Relaxed structures from a DFT study of As substituting for Si at the coincidence interface of B20 CoSi(001) with two sheets of graphene

They can include metastable forms and reference structures, such as a clean host or a free molecule. Learned potentials proposed many of the starting structures, and made any amorphous part.

A periodic cell (AsCo64Si63), relaxed in r2SCAN+rVV10:
128
Lattice="0 8.7481 8.7481 8.7481 0 8.7481 8.7481 8.7481 0" pbc="T T T"
Co 0.637 0.638 0.639
Co 5.007 5.015 0.643
Co 3.737 2.816 1.538
Co 8.109 7.201 1.55
Co 1.535 3.738 2.817
Co 5.928 3.733 2.826
Co 5.927 8.119 2.826
Co 10.297 8.111 2.828
Si 5.088 5.918 2.858
Si 9.423 10.245 2.871
Co 2.815 1.537 3.738
As 3.685 3.687 3.687
Co 2.824 5.929 3.733
Co 7.204 5.925 3.738
Si 8.064 8.066 3.692
Co 7.198 10.298 3.738
Co 5.014 0.643 5.009
Co 0.641 5.008 5.016
Co 5.016 5.017 5.018
Co 9.386 5.012 5.013
Co 5.011 9.387 5.013
Co 9.379 9.383 5.018
Si 5.916 2.858 5.09
Si 5.878 7.247 5.062
Si 10.251 7.244 5.059
Si 10.208 11.596 5.082
Co 3.731 2.826 5.929
Co 8.117 2.826 5.928
Si 2.856 5.089 5.918
Si 7.245 5.061 5.88
Co 3.736 7.205 5.926
Co 8.109 7.201 5.923
Co 12.485 7.203 5.92
Si 7.239 9.43 5.88
Si 11.618 9.43 5.881
Co 8.093 11.573 5.932
Co 5.924 3.737 7.206
Co 10.297 3.738 7.2
Si 5.06 5.879 7.247
Si 9.429 5.879 7.24
Co 1.549 8.11 7.202
Co 5.921 8.11 7.202
Co 10.294 8.112 7.198
Co 14.671 8.112 7.198
Si 5.057 10.252 7.244
Si 13.805 10.252 7.246
Co 5.919 12.486 7.204
Co 10.293 12.482 7.205
Si 9.425 10.25 7.251
Si 9.426 14.627 7.253
Co 7.2 1.55 8.111
Si 8.064 3.691 8.066
Co 2.824 5.928 8.119
Co 7.2 5.923 8.11
Co 11.571 5.932 8.095
Si 3.69 8.066 8.066
Si 8.063 8.064 8.065
Si 12.438 8.07 8.061
Co 2.826 10.299 8.112
Co 7.196 10.295 8.113
Co 11.572 10.3 8.108
Si 8.06 12.439 8.071
Si 12.438 12.44 8.069
Co 7.197 14.672 8.113
Si 10.244 2.87 9.424
Co 5.011 5.013 9.388
Co 9.382 5.018 9.381
Si 5.878 7.24 9.431
Si 10.248 7.251 9.427
Si 14.626 7.252 9.428
Co 5.016 9.38 9.383
Co 9.387 9.388 9.388
Co 13.759 9.389 9.386
Si 5.879 11.619 9.431
Si 10.249 11.619 9.435
Si 14.624 11.619 9.434
Co 9.384 13.761 9.39
Si 10.249 15.994 9.436
Si 11.594 5.082 10.21
Si 2.869 9.424 10.246
Co 8.11 2.827 10.298
Si 7.243 5.058 10.252
Co 3.736 7.199 10.299
Co 8.111 7.198 10.296
Co 12.481 7.204 10.295
Si 7.25 9.426 10.25
Si 11.618 9.435 10.251
Si 15.992 9.435 10.25
Co 8.106 11.573 10.3
Co 12.482 11.574 10.298
Si 7.245 13.807 10.253
Si 11.618 13.806 10.256
Si 9.429 5.88 11.62
Co 5.931 8.094 11.573
Co 10.298 8.108 11.573
Si 5.081 10.209 11.596
Si 9.433 10.251 11.62
Si 13.804 10.255 11.62
Co 10.296 12.483 11.575
Co 14.669 12.484 11.574
Si 9.432 14.626 11.62
Si 13.805 14.622 11.62
Si 8.069 8.061 12.439
Si 12.438 8.068 12.44
Si 8.067 12.439 12.44
Si 12.437 12.439 12.439
Si 16.805 12.44 12.443
Si 12.441 16.806 12.44
Co 7.202 5.92 12.487
Co 7.203 10.295 12.482
Co 11.573 10.297 12.484
Co 11.572 14.67 12.485
Si 10.251 7.246 13.807
Co 9.388 9.386 13.761
Si 10.254 11.62 13.806
Si 14.621 11.62 13.807
Co 13.76 13.761 13.762
Si 14.627 15.992 13.807
Si 7.251 9.428 14.628
Si 11.618 9.434 14.626
Si 11.619 13.807 14.623
Si 15.991 13.807 14.629
Co 8.111 7.198 14.673
Co 12.482 11.574 14.671
Si 9.434 10.25 15.994
Si 13.806 14.629 15.992
Si 12.439 12.442 16.806
Si 16.812 16.813 16.814

A periodic cell (AsC60Co48Si47), relaxed in r2SCAN+rVV10 with the first 46 atoms held:
156
Lattice="8.7486 0 0 0 8.7486 0 1.9064 1.4703 21.3063" pbc="T T T"
C 3.593 1.201 15.536
C 2.238 1.596 15.544
C 1.842 2.95 15.548
C 3.99 8.596 15.549
C 5.925 1.786 15.564
C 4.571 2.179 15.555
C 8.259 2.369 15.584
C 6.903 2.764 15.576
C 9.238 3.348 15.565
C 4.177 3.535 15.566
C 2.821 3.928 15.556
C 6.508 4.119 15.555
C 5.155 4.514 15.559
C 8.843 4.702 15.559
C 7.488 5.097 15.554
C 2.426 5.284 15.564
C 9.821 5.679 15.573
C 4.761 5.868 15.554
C 3.407 6.262 15.568
C 7.092 6.451 15.572
C 5.738 6.847 15.556
C 9.427 7.034 15.595
C 8.072 7.43 15.605
C 3.01 7.617 15.573
C 1.655 8.012 15.579
C 5.343 8.201 15.555
C 7.677 8.786 15.586
C 6.32 9.18 15.57
C 10.008 9.366 15.568
C 8.655 9.762 15.577
Co 3.533 2.921 18.769
Co 7.903 2.899 18.754
Si 2.714 5.113 18.761
Si 7.092 5.099 18.757
Co 3.523 7.294 18.759
Co 7.903 7.28 18.751
Si 2.715 9.491 18.763
Si 7.088 9.472 18.757
Si 5.713 2.848 19.347
Si 10.085 2.848 19.347
Si 5.711 7.226 19.334
Si 10.083 7.224 19.342
Co 4.876 5.074 19.565
Co 9.248 5.068 19.566
Co 4.873 9.445 19.571
Co 9.249 9.444 19.57
Co 3.857 0.489 0.418
Co 8.231 0.489 0.419
Si 2.978 2.717 0.363
Si 7.351 2.716 0.365
Co 3.857 4.864 0.416
Co 8.231 4.864 0.417
Si 2.978 7.091 0.366
Si 7.351 7.09 0.366
Co 1.658 1.4 1.703
Co 6.031 1.398 1.702
Si 0.791 3.546 1.747
Si 5.164 3.544 1.747
Co 1.657 5.775 1.702
Co 6.031 5.773 1.701
Si 5.165 7.917 1.749
Si 0.791 7.919 1.75
Si 3.799 1.354 2.558
Si 8.172 1.355 2.556
Co 2.929 3.59 2.603
Co 7.302 3.591 2.604
Si 3.799 5.73 2.556
Si 8.174 5.731 2.556
Co 2.93 7.964 2.608
Co 7.303 7.964 2.606
Si 1.611 0.536 3.931
Si 5.984 0.535 3.933
Co 0.742 2.677 3.88
Co 5.115 2.676 3.882
Si 1.613 4.913 3.931
Si 5.986 4.912 3.931
Co 0.744 7.052 3.886
Co 5.114 7.051 3.886
Si 2.978 2.724 4.737
Si 7.352 2.722 4.737
Si 7.354 7.098 4.741
Co 3.843 0.487 4.796
Co 8.221 0.491 4.787
Co 3.845 4.868 4.788
Co 8.22 4.869 4.785
Si 2.979 7.099 4.751
Co 1.67 1.404 6.066
Co 6.04 1.404 6.067
Si 0.791 3.551 6.115
Si 5.165 3.554 6.12
Co 1.672 5.778 6.071
Co 6.044 5.78 6.066
Si 0.799 7.925 6.133
Si 5.163 7.923 6.132
Si 8.174 1.347 6.927
Si 3.805 1.355 6.933
Co 2.927 3.579 6.937
Co 7.295 3.58 6.934
Si 3.801 5.723 6.942
Si 8.177 5.721 6.936
Co 7.301 7.948 6.942
Co 2.929 7.946 6.988
Co 0.772 2.67 8.215
Co 5.162 2.681 8.227
Co 0.78 7.033 8.229
Co 5.156 7.044 8.228
Si 1.605 4.86 8.417
Si 1.608 9.303 8.417
Si 6.003 9.279 8.433
Si 5.999 4.892 8.451
Si 7.373 2.636 9.035
Co 3.81 4.821 9.042
Co 8.189 4.819 9.029
Si 7.376 7 9.048
Co 8.184 9.203 9.024
Co 3.83 9.261 9.032
Si 3.002 2.655 9.055
As 3.018 7.062 9.265
C 3.507 1.087 12.277
C 7.195 1.277 12.272
C 5.84 1.672 12.258
C 9.528 1.86 12.282
C 8.174 2.255 12.28
C 3.112 2.443 12.267
C 1.757 2.839 12.267
C 5.445 3.026 12.257
C 4.091 3.42 12.254
C 7.777 3.609 12.267
C 6.422 4.005 12.269
C 1.362 4.193 12.264
C 8.757 4.589 12.261
C 3.695 4.776 12.255
C 2.339 5.171 12.28
C 6.028 5.359 12.281
C 4.675 5.755 12.284
C 8.361 5.944 12.28
C 7.006 6.338 12.288
C 1.944 6.525 12.318
C 9.34 6.921 12.303
C 4.279 7.109 12.318
C 2.924 7.503 12.334
C 6.611 7.691 12.283
C 5.257 8.086 12.29
C 8.945 8.276 12.293
C 7.59 8.671 12.275
C 2.528 8.858 12.316
C 1.175 9.255 12.3
C 4.863 9.441 12.261
Si 3.524 2.02 20.863
Si 7.897 2.015 20.859
Co 2.642 4.163 20.854
Co 7.018 4.157 20.852
Si 3.525 6.395 20.859
Si 7.898 6.391 20.856
Co 2.641 8.536 20.854
Co 7.017 8.53 20.852

A periodic cell (AsC60Co48Si47), relaxed in r2SCAN+rVV10 with the first 46 atoms held:
156
Lattice="8.7486 0 0 0 8.7486 0 1.9064 1.4703 21.3063" pbc="T T T"
C 3.593 1.201 15.536
C 2.238 1.596 15.544
C 1.842 2.95 15.548
C 3.99 8.596 15.549
C 5.925 1.786 15.564
C 4.571 2.179 15.555
C 8.259 2.369 15.584
C 6.903 2.764 15.576
C 9.238 3.348 15.565
C 4.177 3.535 15.566
C 2.821 3.928 15.556
C 6.508 4.119 15.555
C 5.155 4.514 15.559
C 8.843 4.702 15.559
C 7.488 5.097 15.554
C 2.426 5.284 15.564
C 9.821 5.679 15.573
C 4.761 5.868 15.554
C 3.407 6.262 15.568
C 7.092 6.451 15.572
C 5.738 6.847 15.556
C 9.427 7.034 15.595
C 8.072 7.43 15.605
C 3.01 7.617 15.573
C 1.655 8.012 15.579
C 5.343 8.201 15.555
C 7.677 8.786 15.586
C 6.32 9.18 15.57
C 10.008 9.366 15.568
C 8.655 9.762 15.577
Co 3.533 2.921 18.769
Co 7.903 2.899 18.754
Si 2.714 5.113 18.761
Si 7.092 5.099 18.757
Co 3.523 7.294 18.759
Co 7.903 7.28 18.751
Si 2.715 9.491 18.763
Si 7.088 9.472 18.757
Si 5.713 2.848 19.347
Si 10.085 2.848 19.347
Si 5.711 7.226 19.334
Si 10.083 7.224 19.342
Co 4.876 5.074 19.565
Co 9.248 5.068 19.566
Co 4.873 9.445 19.571
Co 9.249 9.444 19.57
Co 3.857 0.488 0.418
Co 8.23 0.488 0.419
Si 2.977 2.717 0.364
Si 7.351 2.715 0.365
Co 3.857 4.863 0.416
Co 8.23 4.863 0.417
Si 2.977 7.089 0.366
Si 7.351 7.089 0.366
Co 1.656 1.399 1.704
Co 6.031 1.397 1.702
Si 0.789 3.544 1.749
Si 5.164 3.543 1.747
Co 1.656 5.773 1.703
Co 6.031 5.772 1.701
Si 5.165 7.916 1.749
Si 0.789 7.917 1.751
Si 3.797 1.353 2.557
Si 8.172 1.352 2.558
Co 2.928 3.589 2.604
Co 7.302 3.588 2.605
Si 3.799 5.729 2.557
Si 8.172 5.728 2.557
Co 2.929 7.962 2.606
Co 7.303 7.962 2.609
Si 1.609 0.533 3.934
Si 5.983 0.533 3.931
Co 0.74 2.674 3.883
Co 5.114 2.674 3.88
Si 1.611 4.91 3.932
Si 5.985 4.91 3.931
Co 0.739 7.049 3.887
Co 5.116 7.05 3.886
Si 2.976 2.721 4.738
Si 7.351 2.72 4.737
Si 2.978 7.097 4.743
Co 3.845 0.49 4.789
Co 8.216 0.483 4.796
Co 3.844 4.867 4.787
Co 8.219 4.864 4.788
Si 7.352 7.095 4.751
Co 1.666 1.401 6.069
Co 6.042 1.402 6.066
Si 5.163 3.549 6.115
Si 0.79 3.55 6.122
Co 1.67 5.777 6.068
Co 6.044 5.776 6.071
Si 0.788 7.92 6.135
Si 5.171 7.923 6.133
Si 3.798 1.347 6.931
Si 8.178 1.348 6.931
Co 2.922 3.58 6.938
Co 7.297 3.573 6.936
Si 3.8 5.72 6.942
Si 8.174 5.718 6.939
Co 2.928 7.949 6.946
Co 7.299 7.937 6.988
Co 0.786 2.672 8.225
Co 5.146 2.672 8.218
Co 0.782 7.04 8.229
Co 5.15 7.031 8.23
Si 5.974 4.859 8.418
Si 1.63 9.273 8.441
Si 5.978 9.3 8.416
Si 1.626 4.887 8.451
Si 2.995 2.642 9.042
Si 7.377 2.64 9.049
Co 3.807 4.825 9.047
Co 8.189 4.805 9.027
Co 3.811 9.214 9.034
Co 8.199 9.243 9.021
Si 3.001 7.011 9.057
As 7.388 7.039 9.261
C 3.544 1.144 12.245
C 3.148 2.5 12.24
C 1.794 2.895 12.247
C 4.128 3.477 12.233
C 3.732 4.833 12.222
C 2.376 5.228 12.243
C 7.231 1.334 12.31
C 5.877 1.729 12.277
C 9.564 1.917 12.275
C 8.21 2.312 12.296
C 5.482 3.082 12.258
C 7.814 3.666 12.282
C 6.458 4.062 12.283
C 1.399 4.25 12.25
C 8.793 4.646 12.272
C 6.064 5.416 12.3
C 4.711 5.812 12.269
C 8.398 6 12.313
C 7.042 6.394 12.337
C 1.981 6.582 12.271
C 9.376 6.978 12.301
C 4.316 7.165 12.29
C 2.961 7.56 12.274
C 6.647 7.749 12.339
C 5.294 8.143 12.303
C 8.981 8.333 12.307
C 7.626 8.728 12.329
C 2.564 8.915 12.265
C 1.211 9.311 12.279
C 4.9 9.498 12.263
Si 3.523 2.019 20.863
Si 7.897 2.014 20.859
Co 2.642 4.162 20.854
Co 7.018 4.157 20.853
Si 3.524 6.395 20.859
Si 7.898 6.39 20.856
Co 2.641 8.535 20.854
Co 7.017 8.53 20.852

A periodic cell (AsC60Co48Si47), relaxed in r2SCAN+rVV10 with the first 46 atoms held:
156
Lattice="8.7486 0 0 0 8.7486 0 1.9064 1.4703 21.3063" pbc="T T T"
C 3.593 1.201 15.536
C 2.238 1.596 15.544
C 1.842 2.95 15.548
C 3.99 8.596 15.549
C 5.925 1.786 15.564
C 4.571 2.179 15.555
C 8.259 2.369 15.584
C 6.903 2.764 15.576
C 9.238 3.348 15.565
C 4.177 3.535 15.566
C 2.821 3.928 15.556
C 6.508 4.119 15.555
C 5.155 4.514 15.559
C 8.843 4.702 15.559
C 7.488 5.097 15.554
C 2.426 5.284 15.564
C 9.821 5.679 15.573
C 4.761 5.868 15.554
C 3.407 6.262 15.568
C 7.092 6.451 15.572
C 5.738 6.847 15.556
C 9.427 7.034 15.595
C 8.072 7.43 15.605
C 3.01 7.617 15.573
C 1.655 8.012 15.579
C 5.343 8.201 15.555
C 7.677 8.786 15.586
C 6.32 9.18 15.57
C 10.008 9.366 15.568
C 8.655 9.762 15.577
Co 3.533 2.921 18.769
Co 7.903 2.899 18.754
Si 2.714 5.113 18.761
Si 7.092 5.099 18.757
Co 3.523 7.294 18.759
Co 7.903 7.28 18.751
Si 2.715 9.491 18.763
Si 7.088 9.472 18.757
Si 5.713 2.848 19.347
Si 10.085 2.848 19.347
Si 5.711 7.226 19.334
Si 10.083 7.224 19.342
Co 4.876 5.074 19.565
Co 9.248 5.068 19.566
Co 4.873 9.445 19.571
Co 9.249 9.444 19.57
Co 3.856 0.489 0.418
Co 8.229 0.489 0.418
Si 2.976 2.717 0.364
Si 7.35 2.716 0.366
Co 3.856 4.863 0.417
Co 8.229 4.863 0.417
Si 2.976 7.089 0.365
Si 7.349 7.089 0.366
Co 1.655 1.4 1.703
Co 6.029 1.399 1.701
Si 0.788 3.544 1.75
Si 5.162 3.543 1.749
Co 1.655 5.773 1.702
Co 6.028 5.771 1.701
Si 0.788 7.918 1.748
Si 5.162 7.917 1.748
Si 3.796 1.355 2.557
Si 8.17 1.356 2.557
Co 2.927 3.589 2.608
Co 7.3 3.589 2.606
Si 3.795 5.727 2.557
Si 8.169 5.728 2.556
Co 2.926 7.963 2.604
Co 7.299 7.964 2.604
Si 1.608 0.537 3.931
Si 5.981 0.536 3.931
Co 0.739 2.677 3.886
Co 5.11 2.676 3.887
Si 1.607 4.909 3.931
Si 5.98 4.908 3.933
Co 0.737 7.049 3.88
Co 5.111 7.048 3.882
Si 7.349 2.722 4.742
Si 2.974 7.095 4.738
Si 7.347 7.094 4.737
Co 3.841 0.492 4.787
Co 8.215 0.493 4.785
Si 2.975 2.723 4.751
Co 3.838 4.859 4.797
Co 8.217 4.864 4.788
Co 1.666 1.402 6.07
Co 6.037 1.404 6.067
Si 0.794 3.55 6.132
Si 5.158 3.549 6.134
Co 1.665 5.777 6.066
Co 6.036 5.777 6.069
Si 0.784 7.923 6.115
Si 5.159 7.925 6.121
Si 3.794 1.349 6.938
Si 8.168 1.344 6.935
Co 7.296 3.574 6.943
Si 3.8 5.726 6.937
Si 8.17 5.719 6.929
Co 2.921 7.949 6.937
Co 7.289 7.949 6.937
Co 2.922 3.571 6.987
Co 0.772 2.654 8.225
Co 5.15 2.671 8.232
Co 0.767 7.046 8.217
Co 5.153 7.052 8.229
Si 1.607 4.928 8.421
Si 6.002 4.901 8.448
Si 1.591 9.232 8.41
Si 5.987 9.265 8.439
Si 7.374 2.631 9.048
Co 8.19 4.827 9.027
Co 3.823 4.883 9.04
Si 7.364 7.001 9.038
Co 3.8 9.198 9.031
Co 8.169 9.189 9.032
Si 2.994 7.027 9.057
As 3.007 2.685 9.259
C 3.582 1.139 12.308
C 7.269 1.328 12.282
C 5.915 1.722 12.29
C 9.602 1.911 12.296
C 8.248 2.306 12.294
C 3.187 2.493 12.329
C 1.832 2.889 12.309
C 5.519 3.076 12.298
C 4.166 3.47 12.309
C 7.851 3.66 12.282
C 6.496 4.056 12.288
C 1.437 4.243 12.281
C 8.831 4.639 12.261
C 3.769 4.825 12.273
C 2.414 5.221 12.271
C 6.102 5.409 12.281
C 4.749 5.805 12.275
C 8.436 5.994 12.258
C 7.08 6.388 12.27
C 2.019 6.575 12.267
C 9.414 6.971 12.259
C 4.353 7.158 12.287
C 2.999 7.553 12.282
C 6.685 7.742 12.267
C 5.331 8.136 12.28
C 9.02 8.326 12.258
C 7.664 8.722 12.258
C 2.603 8.909 12.29
C 1.249 9.305 12.282
C 4.937 9.491 12.284
Si 3.523 2.02 20.863
Si 7.896 2.015 20.859
Co 2.641 4.163 20.855
Co 7.016 4.157 20.853
Si 3.523 6.394 20.859
Si 7.896 6.39 20.857
Co 2.64 8.535 20.854
Co 7.016 8.529 20.852

A periodic cell (AsC60Co48Si47), relaxed in r2SCAN+rVV10 with the first 46 atoms held:
156
Lattice="8.7486 0 0 0 8.7486 0 1.9064 1.4703 21.3063" pbc="T T T"
C 3.593 1.201 15.536
C 2.238 1.596 15.544
C 1.842 2.95 15.548
C 3.99 8.596 15.549
C 5.925 1.786 15.564
C 4.571 2.179 15.555
C 8.259 2.369 15.584
C 6.903 2.764 15.576
C 9.238 3.348 15.565
C 4.177 3.535 15.566
C 2.821 3.928 15.556
C 6.508 4.119 15.555
C 5.155 4.514 15.559
C 8.843 4.702 15.559
C 7.488 5.097 15.554
C 2.426 5.284 15.564
C 9.821 5.679 15.573
C 4.761 5.868 15.554
C 3.407 6.262 15.568
C 7.092 6.451 15.572
C 5.738 6.847 15.556
C 9.427 7.034 15.595
C 8.072 7.43 15.605
C 3.01 7.617 15.573
C 1.655 8.012 15.579
C 5.343 8.201 15.555
C 7.677 8.786 15.586
C 6.32 9.18 15.57
C 10.008 9.366 15.568
C 8.655 9.762 15.577
Co 3.533 2.921 18.769
Co 7.903 2.899 18.754
Si 2.714 5.113 18.761
Si 7.092 5.099 18.757
Co 3.523 7.294 18.759
Co 7.903 7.28 18.751
Si 2.715 9.491 18.763
Si 7.088 9.472 18.757
Si 5.713 2.848 19.347
Si 10.085 2.848 19.347
Si 5.711 7.226 19.334
Si 10.083 7.224 19.342
Co 4.876 5.074 19.565
Co 9.248 5.068 19.566
Co 4.873 9.445 19.571
Co 9.249 9.444 19.57
Co 3.858 0.488 0.42
Co 8.231 0.489 0.421
Si 2.978 2.717 0.365
Si 7.351 2.716 0.368
Co 3.858 4.863 0.419
Co 8.231 4.863 0.42
Si 2.978 7.09 0.367
Si 7.351 7.089 0.368
Co 1.658 1.4 1.706
Co 6.032 1.398 1.705
Co 1.658 5.773 1.705
Co 6.032 5.771 1.704
Si 0.79 3.544 1.752
Si 5.165 3.542 1.752
Si 0.791 7.918 1.752
Si 5.166 7.916 1.751
Si 3.8 1.355 2.56
Si 8.173 1.356 2.561
Co 2.93 3.588 2.608
Co 7.303 3.588 2.611
Si 3.8 5.728 2.559
Si 8.173 5.727 2.56
Co 2.93 7.964 2.608
Co 7.303 7.963 2.61
Si 1.613 0.537 3.935
Si 5.987 0.534 3.938
Co 0.741 2.677 3.891
Co 5.118 2.673 3.89
Si 1.611 4.91 3.935
Si 5.986 4.909 3.939
Co 5.116 7.049 3.888
Co 0.74 7.05 3.886
Si 2.979 2.724 4.746
Si 2.979 7.097 4.741
Si 7.351 7.094 4.746
Co 3.849 0.49 4.793
Co 8.221 0.492 4.79
Si 7.352 2.724 4.756
Co 3.845 4.867 4.791
Co 8.219 4.863 4.795
Co 1.672 1.403 6.072
Co 6.043 1.396 6.078
Si 5.167 3.542 6.129
Si 0.789 3.552 6.137
Co 1.672 5.779 6.07
Co 6.047 5.775 6.071
Si 0.795 7.928 6.125
Si 5.169 7.917 6.138
Si 3.81 1.351 6.936
Si 8.181 1.352 6.932
Co 2.934 3.583 6.947
Si 3.794 5.729 6.937
Si 8.193 5.727 6.936
Co 2.933 7.954 6.943
Co 7.286 3.591 6.971
Co 7.303 7.947 6.952
Co 0.793 2.662 8.234
Co 0.798 7.046 8.226
Co 5.16 2.648 8.259
Co 5.16 7.027 8.254
Si 1.638 9.264 8.449
Si 1.631 4.89 8.467
Si 6.007 9.254 8.469
As 5.999 4.865 8.737
Si 2.989 2.625 9.041
Co 8.223 4.84 9.049
Co 3.824 9.205 9.035
Co 8.216 9.199 9.03
Si 7.415 2.586 9.056
Co 3.777 4.838 9.07
Si 2.986 7.031 9.052
Si 7.424 7.06 9.065
C 3.499 1.12 12.245
C 3.103 2.475 12.245
C 1.749 2.871 12.249
C 4.083 3.452 12.238
C 1.354 4.225 12.241
C 8.748 4.621 12.25
C 3.687 4.808 12.222
C 2.33 5.203 12.235
C 4.854 9.473 12.247
C 7.186 1.309 12.288
C 5.832 1.704 12.266
C 9.519 1.892 12.271
C 8.165 2.288 12.29
C 5.437 3.057 12.26
C 7.769 3.641 12.276
C 6.414 4.037 12.277
C 6.019 5.391 12.275
C 4.666 5.787 12.256
C 8.353 5.976 12.266
C 6.997 6.37 12.281
C 1.936 6.557 12.254
C 9.331 6.953 12.266
C 4.271 7.14 12.272
C 2.916 7.535 12.264
C 6.602 7.724 12.279
C 5.248 8.118 12.27
C 8.936 8.308 12.271
C 7.581 8.703 12.279
C 2.519 8.89 12.26
C 1.166 9.287 12.268
Si 3.524 2.02 20.864
Si 7.898 2.015 20.861
Co 2.642 4.162 20.856
Co 7.018 4.157 20.854
Si 3.525 6.395 20.861
Si 7.898 6.39 20.858
Co 2.641 8.535 20.855
Co 7.017 8.529 20.853

A periodic cell (AsC60Co48Si47), relaxed in r2SCAN+rVV10 with the first 46 atoms held:
156
Lattice="8.7486 0 0 0 8.7486 0 1.9064 1.4703 21.3063" pbc="T T T"
C 3.593 1.201 15.536
C 2.238 1.596 15.544
C 1.842 2.95 15.548
C 3.99 8.596 15.549
C 5.925 1.786 15.564
C 4.571 2.179 15.555
C 8.259 2.369 15.584
C 6.903 2.764 15.576
C 9.238 3.348 15.565
C 4.177 3.535 15.566
C 2.821 3.928 15.556
C 6.508 4.119 15.555
C 5.155 4.514 15.559
C 8.843 4.702 15.559
C 7.488 5.097 15.554
C 2.426 5.284 15.564
C 9.821 5.679 15.573
C 4.761 5.868 15.554
C 3.407 6.262 15.568
C 7.092 6.451 15.572
C 5.738 6.847 15.556
C 9.427 7.034 15.595
C 8.072 7.43 15.605
C 3.01 7.617 15.573
C 1.655 8.012 15.579
C 5.343 8.201 15.555
C 7.677 8.786 15.586
C 6.32 9.18 15.57
C 10.008 9.366 15.568
C 8.655 9.762 15.577
Co 3.533 2.921 18.769
Co 7.903 2.899 18.754
Si 2.714 5.113 18.761
Si 7.092 5.099 18.757
Co 3.523 7.294 18.759
Co 7.903 7.28 18.751
Si 2.715 9.491 18.763
Si 7.088 9.472 18.757
Si 5.713 2.848 19.347
Si 10.085 2.848 19.347
Si 5.711 7.226 19.334
Si 10.083 7.224 19.342
Co 4.876 5.074 19.565
Co 9.248 5.068 19.566
Co 4.873 9.445 19.571
Co 9.249 9.444 19.57
Co 3.856 0.488 0.42
Co 8.229 0.488 0.421
Si 2.976 2.717 0.365
Si 7.35 2.716 0.367
Co 3.856 4.863 0.418
Co 8.229 4.863 0.419
Si 2.976 7.09 0.367
Si 7.349 7.09 0.368
Co 1.655 1.4 1.705
Co 6.029 1.398 1.704
Co 1.654 5.774 1.705
Co 6.029 5.772 1.704
Si 0.788 3.545 1.751
Si 5.163 3.543 1.751
Si 0.787 7.918 1.753
Si 5.163 7.916 1.752
Si 3.796 1.354 2.559
Si 8.169 1.354 2.561
Co 2.926 3.59 2.607
Co 7.3 3.589 2.61
Si 3.796 5.729 2.559
Si 8.169 5.729 2.56
Co 2.926 7.962 2.608
Co 7.299 7.962 2.611
Si 1.606 0.535 3.934
Si 5.982 0.535 3.939
Co 0.736 2.677 3.886
Co 5.112 2.675 3.888
Si 1.609 4.912 3.935
Si 5.983 4.909 3.938
Co 5.113 7.047 3.889
Co 0.736 7.051 3.89
Si 2.974 2.724 4.74
Si 7.346 2.72 4.747
Si 2.975 7.097 4.745
Co 3.841 0.493 4.789
Co 8.214 0.489 4.793
Co 3.844 4.865 4.793
Co 8.216 4.866 4.79
Si 7.347 7.097 4.755
Co 1.665 1.404 6.067
Co 6.04 1.4 6.071
Si 5.165 3.544 6.138
Si 0.789 3.554 6.125
Co 1.667 5.778 6.073
Co 6.038 5.77 6.078
Si 0.782 7.926 6.136
Si 5.16 7.915 6.127
Si 3.786 1.358 6.93
Si 8.186 1.353 6.932
Co 2.926 3.582 6.942
Si 3.804 5.722 6.94
Si 8.176 5.726 6.934
Co 2.927 7.956 6.945
Co 7.297 3.576 6.953
Co 7.28 7.961 6.969
Co 0.79 2.669 8.224
Co 0.786 7.039 8.235
Co 5.153 2.656 8.252
Co 5.15 7.02 8.257
Si 1.635 4.889 8.455
Si 6.002 4.878 8.481
Si 1.621 9.264 8.464
As 5.989 9.242 8.716
Si 2.978 2.657 9.047
Co 3.817 4.827 9.047
Co 8.217 4.825 9.033
Si 2.981 7 9.042
Co 8.208 9.211 9.042
Si 7.42 2.688 9.064
Si 7.403 6.956 9.058
Co 3.769 9.218 9.051
C 3.178 2.509 12.249
C 4.158 3.486 12.239
C 1.428 4.259 12.243
C 3.761 4.841 12.217
C 2.405 5.236 12.232
C 3.574 1.154 12.25
C 7.261 1.343 12.292
C 5.907 1.738 12.274
C 9.594 1.926 12.272
C 8.24 2.321 12.291
C 1.823 2.904 12.25
C 5.511 3.092 12.262
C 7.843 3.675 12.276
C 6.488 4.071 12.276
C 8.823 4.654 12.252
C 6.094 5.424 12.274
C 4.741 5.821 12.25
C 8.427 6.01 12.268
C 7.072 6.403 12.283
C 2.01 6.591 12.251
C 9.405 6.987 12.265
C 4.345 7.174 12.269
C 2.991 7.569 12.26
C 6.677 7.758 12.284
C 5.323 8.152 12.277
C 9.011 8.341 12.27
C 7.656 8.737 12.282
C 2.594 8.924 12.258
C 1.241 9.321 12.267
C 4.929 9.507 12.26
Si 3.522 2.019 20.864
Si 7.896 2.015 20.861
Co 2.641 4.162 20.855
Co 7.017 4.157 20.854
Si 3.523 6.395 20.86
Si 7.897 6.39 20.858
Co 2.64 8.535 20.855
Co 7.016 8.53 20.853
